{"formula": "Ti₂AlN MAX phase", "case": "+1% isotropic strain within the (0001) plane", "xc": "DFT-LDA", "volume [Å³/atom]": 12.7}
{"formula": "BaMgIn₃", "sg": "I4̄m2", "case": "-1% isotropic strain within the (001) plane", "xc": "r²SCAN-L", "volume [Å³/atom]": 29.3}